Simulation summary

| Compound | System | Method | Remark | Result |
|---|---|---|---|---|
| AlSb | interstitial iron atom, neutral, 2 unpaired electrons | r²SCAN + T-matrix and Boltzmann transport | this method missed its lab check; leaves out scattering by the defect's spin or reorientation | defect concentration for a 10% reduction in lattice thermal conductivity at 300 K 7.4e+18 cm⁻³; defect concentration for a 50% reduction in lattice thermal conductivity at 300 K 1.3e+20 cm⁻³ |
| Ge(100)-(2×1), with one H on each dimer atom | reaction Ge-H* + Si2Cl6 → Ge-Cl* + SiH(SiCl3)Cl2 (ligand's swap with surface hydrogen; SiCl3 = trichlorosilyl), 1.28 nm² cell | transition-state theory on rev-vdW-DF2//r²SCAN+rVV10 | not checked against measurements | log₁₀ of the rate of crossing the barrier from the gas, per free site, in s⁻¹, at p = 1 Torr and T = 100 °C -10.3; log₁₀ of the rate of crossing the barrier from the gas, per free site, in s⁻¹, at p = 1 Torr and T = 200 °C -8.1; log₁₀ of the rate of crossing the barrier from the gas, per free site, in s⁻¹, at p = 1 Torr and T = 300 °C -6.6; log₁₀ of the rate of crossing the barrier from the gas, per free site, in s⁻¹, at p = 1 Torr and T = 400 °C -5.5; log10[k(100 °C)/s⁻¹], starting from the adsorbed state -2.9; log10[k(200 °C)/s⁻¹], starting from the adsorbed state 0.4 |